How well do first-principles methods describe SrBe13 (Fm-3c)?

Density: calculated: DFT-r2SCAN 2.41 g/cm³ | measured: 2.378 g/cm³ (X-ray density)